Simulation summary

formula; space group; system; functional; remark; result
tetragonal Ca2Ge7O16; No. 117; Ca-site Mo (MoCa); the study of a defect in HSE06 (in r2SCAN's lattice); -; "donor ionisation energy E_C − E_D calculated with HSE06 0.03 eV; ionisation energy of the defect's deepest level with respect to the nearer band edge (HSE06) 1.90 eV"
orthorhombic SbAsSe3; No. 62; Sb vacancy (VSb); the study of a defect in HSE06 (with r2SCAN+rVV10's lattice and size correction); -; "donor ionisation energy E_C − E_D calculated with HSE06 0.52 eV; HSE06 defect acceptor level above the VBM 0.47 eV; ionisation energy of the defect's deepest level with respect to the nearer band edge (HSE06) 0.47 eV"
monoclinic Mg2HgTe3; No. 9; P interstitial defect (P(i)); the study of a defect in HSE06 (with r2SCAN+rVV10's lattice and size correction); -; "donor ionisation energy E_C − E_D calculated with HSE06 1.11 eV; HSE06 defect acceptor level above the VBM 1.11 eV; ionisation energy of the defect's deepest level with respect to the nearer band edge (HSE06) 0.97 eV"
ferroelectric orthorhombic ZrO2; -; O-site F (FO); the study of a defect in HSE06 (with r2SCAN's lattice and size correction); -; "donor ionisation energy E_C − E_D calculated with HSE06 0.36 eV; HSE06 defect acceptor level above the VBM 5.17 eV; ionisation energy of the defect's deepest level with respect to the nearer band edge (HSE06) 0.36 eV"
CaO; -; Ca-site Fe (FeCa); the study of a defect in HSE06 (in r2SCAN's lattice); -; "donor ionisation energy E_C − E_D calculated with HSE06 3.02 eV; HSE06 defect acceptor level above the VBM 4.89 eV; ionisation energy of the defect's deepest level with respect to the nearer band edge (HSE06) 2.30 eV"
monoclinic BiIn3S4; No. 9; S-site Br (BrS); a hydrogen-like model (on r2SCAN+rVV10's band mass); a hydrogen-like estimate; "donor ionisation energy E_C − E_D calculated with HSE06 0.01 eV; ionisation energy of the defect's deepest level with respect to the nearer band edge (HSE06) 0.01 eV"
trigonal Sr2SBr2; No. 164; S-site F (FS); the study of a defect in HSE06 (with r2SCAN+rVV10's lattice and size correction); -; "donor ionisation energy E_C − E_D calculated with HSE06 0.93 eV; HSE06 defect acceptor level above the VBM 4.39 eV; ionisation energy of the defect's deepest level with respect to the nearer band edge (HSE06) 0.93 eV"
orthorhombic CdBeSe2; No. 33; Cd-site Ti (TiCd); the study of a defect in HSE06 (with r2SCAN's lattice and size correction); -; "donor ionisation energy E_C − E_D calculated with HSE06 1.53 eV; ionisation energy of the defect's deepest level with respect to the nearer band edge (HSE06) 1.28 eV"
Zr5Ti7O24; Pc; Cl on O's site; the study of a defect in HSE06 (with r2SCAN's lattice and size correction); -; "donor ionisation energy E_C − E_D calculated with HSE06 0.87 eV; ionisation energy of the defect's deepest level with respect to the nearer band edge (HSE06) 0.87 eV"
monoclinic Bi10Mo3O24; No. 5; O-site Cl (ClO); the study of a defect in HSE06 (with r2SCAN's lattice and size correction); -; "donor ionisation energy E_C − E_D calculated with HSE06 1.55 eV; HSE06 defect acceptor level above the VBM 3.03 eV; ionisation energy of the defect's deepest level with respect to the nearer band edge (HSE06) 1.55 eV"
β-Si3N4; No. 176; Si-site Sb (SbSi); the study of a defect in HSE06 (with r2SCAN's lattice and size correction); -; "donor ionisation energy E_C − E_D calculated with HSE06 2.83 eV; HSE06 defect acceptor level above the VBM 2.94 eV; ionisation energy of the defect's deepest level with respect to the nearer band edge (HSE06) 2.83 eV"
tetragonal Sr12Al14O33; No. 82; Al-site Cd (CdAl); the study of a defect in HSE06 (in r2SCAN's lattice); -; "donor ionisation energy E_C − E_D calculated with HSE06 2.90 eV; HSE06 defect acceptor level above the VBM 0.86 eV; ionisation energy of the defect's deepest level with respect to the nearer band edge (HSE06) 0.86 eV"
chalcopyrite MgSiAs2; I-42d; In on Mg's site; a hydrogen-like model (on r2SCAN's band mass); a hydrogen-like estimate; "donor ionisation energy E_C − E_D calculated with HSE06 0.04 eV; ionisation energy of the defect's deepest level with respect to the nearer band edge (HSE06) 0.04 eV"
GaN; -; Ga-site Zr (ZrGa); a hydrogen-like model (on r2SCAN's band mass); a hydrogen-like estimate; "donor ionisation energy E_C − E_D calculated with HSE06 0.03 eV; ionisation energy of the defect's deepest level with respect to the nearer band edge (HSE06) 0.03 eV"
tetragonal BeCdSi2P4; No. 82; Be-site Rh (RhBe); the study of a defect in HSE06 (with r2SCAN's lattice and size correction); -; "donor ionisation energy E_C − E_D calculated with HSE06 1.61 eV; HSE06 defect acceptor level above the VBM 1.17 eV; ionisation energy of the defect's deepest level with respect to the nearer band edge (HSE06) 0.89 eV"
karrooite (MgTi2O5); Cmcm; Co on Mg's site; the study of a defect in HSE06 (with r2SCAN's lattice and size correction); -; "donor ionisation energy E_C − E_D calculated with HSE06 2.72 eV; ionisation energy of the defect's deepest level with respect to the nearer band edge (HSE06) 1.78 eV"
matlockite-type SrClF; -; F vacancy (VF); the study of a defect in HSE06 (on r2SCAN+rVV10's structures); -; "donor ionisation energy E_C − E_D calculated with HSE06 1.93 eV; HSE06 defect acceptor level above the VBM 6.90 eV; HSE06-calculated depth of the deepest anion vacancy defect level, measured from the nearer of the VBM and CBM 1.93 eV"
rhombohedral Ba3W2O9; No. 167; O-site H (HO); the study of a defect in HSE06 (with r2SCAN's lattice and size correction); -; "donor ionisation energy E_C − E_D calculated with HSE06 1.11 eV; HSE06 defect acceptor level above the VBM 3.97 eV; ionisation energy of the defect's deepest level with respect to the nearer band edge (HSE06) 1.11 eV"
monoclinic SnTaO3; No. 5; Ag interstitial defect (Ag(i)); a hydrogen-like model (on r2SCAN's band mass); a hydrogen-like estimate; "donor ionisation energy E_C − E_D calculated with HSE06 0.00 eV; ionisation energy of the defect's deepest level with respect to the nearer band edge (HSE06) 0.01 eV"
orthorhombic TlScZrSe5; No. 63; Zr antisite on the Sc site (ZrSc); a hydrogen-like model (on r2SCAN+rVV10's band mass); a hydrogen-like estimate; "donor ionisation energy E_C − E_D calculated with HSE06 0.03 eV; ionisation energy of the defect's deepest level with respect to the nearer band edge (HSE06) 0.03 eV"
Zn2Ti3O8; P4332; interstitial Cu; the study of a defect in HSE06 (with r2SCAN's lattice and size correction); -; "donor ionisation energy E_C − E_D calculated with HSE06 0.35 eV; ionisation energy of the defect's deepest level with respect to the nearer band edge (HSE06) 1.48 eV"
Bi2MgO4; C2/m; In on Mg's site; a hydrogen-like model (on r2SCAN's band mass); a hydrogen-like estimate; "donor ionisation energy E_C − E_D calculated with HSE06 0.01 eV; ionisation energy of the defect's deepest level with respect to the nearer band edge (HSE06) 0.01 eV"
hexagonal Bi2Ge3O9; No. 176; Ge-site Sb (SbGe); the study of a defect in HSE06 (with r2SCAN's lattice and size correction); -; "donor ionisation energy E_C − E_D calculated with HSE06 2.03 eV; HSE06 defect acceptor level above the VBM 2.60 eV; ionisation energy of the defect's deepest level with respect to the nearer band edge (HSE06) 2.03 eV"
monoclinic BiSc3S6; No. 11; Bi-site Sn (SnBi); the study of a defect in HSE06 (with r2SCAN's lattice and size correction); -; "donor ionisation energy E_C − E_D calculated with HSE06 1.88 eV; HSE06 defect acceptor level above the VBM 0.53 eV; ionisation energy of the defect's deepest level with respect to the nearer band edge (HSE06) 0.53 eV"